Calculations on the (100) surface of SrCuNiP2 (I-4m2) (8.0 Å film) with r2SCAN yield a ⟨dNN⟩ of 2.406 Å, a geometric slab thickness excluding atomic radii of 6.258 Å and a separation of the closest pair of atoms of 2.178 Å.